First-principles data

crystal & space group & system & method & remark & result \\
\hline
wurtzite AlN & P63mc & Ti on Al's site, charge -1, 2 unpaired electrons, no free-carrier scattering, 1e20 defects/cm³, averaged over directions & PBEsol (partly with r²SCAN force constants) + T-matrix and Boltzmann transport & the same calculation in r2SCAN missed its lab check on dopants that give free carriers; the defect's scattering is probably a little low; leaves out scattering by the defect's spin or reorientation & κ$_{ph}$ at 300 K for a 20 nm phonon-boundary scattering length 27.2 W m⁻¹ K⁻¹; κ$_{ph}$ at 300 K for a 100 nm phonon-boundary scattering length 54.6 W m⁻¹ K⁻¹; κ$_{ph}$ at 300 K for a 1000 nm phonon-boundary scattering length 90.3 W m⁻¹ K⁻¹ \\
gallium nitride (GaN) & - & La incorporated on the Ga sublattice (LaGa), charge +1, 1 unpaired electron, no free-carrier scattering, averaged over directions & HSE06 (partly with r²SCAN force constants) + T-matrix and Boltzmann transport & the same calculation in r2SCAN missed its lab check on dopants that give free carriers; the defect's scattering is probably a little low; leaves out scattering by the defect's spin or reorientation; rough, as its electronic state depends on the k-points & lattice thermal conductivity κ$_{L}$ (300 K, 1e17 defects/cm³) 236 W m⁻¹ K⁻¹; κ$_{ph}$ (T = 300 K, n$_{def}$ = 1 × 10¹⁸ cm⁻³) 222 W m⁻¹ K⁻¹; lattice thermal conductivity at 300 K for a defect concentration of 1 × 10¹⁹ cm⁻³ 168 W m⁻¹ K⁻¹; lattice thermal conductivity at 300 K for a defect concentration of 1 × 10²⁰ cm⁻³ 74.2 W m⁻¹ K⁻¹ \\
3C-silicon carbide & - & Cr incorporated on the Si sublattice (CrSi), charge +1, 1 unpaired electron, no free-carrier scattering, 1e20 defects/cm³ & r²SCAN + T-matrix and Boltzmann transport & this method missed its lab check on dopants that give free carriers; leaves out scattering by the defect's spin or reorientation; may not be converged in the phonon mesh & lattice thermal conductivity at 300 K with defect scattering from the mass difference only 341 W m⁻¹ K⁻¹ \\
gallium arsenide (GaAs) & - & Ta at an interstitial site (Ta$_\text{i}$), charge +2, 3 unpaired electrons, no free-carrier scattering & r²SCAN + T-matrix and Boltzmann transport & this method missed its lab check on dopants that give free carriers; the defect's scattering is probably a little low; leaves out scattering by the defect's spin or reorientation & lattice thermal conductivity κ$_{L}$ (300 K, 1e17 defects/cm³) 42.5 W m⁻¹ K⁻¹; κ$_{ph}$ (T = 300 K, n$_{def}$ = 1 × 10¹⁸ cm⁻³) 41.9 W m⁻¹ K⁻¹; lattice thermal conductivity at 300 K for a defect concentration of 1 × 10¹⁹ cm⁻³ 37.1 W m⁻¹ K⁻¹; lattice thermal conductivity at 300 K for a defect concentration of 1 × 10²⁰ cm⁻³ 21.0 W m⁻¹ K⁻¹; 300 K lattice thermal conductivity at a defect density of 1E21 cm-3 7.60 W m⁻¹ K⁻¹ \\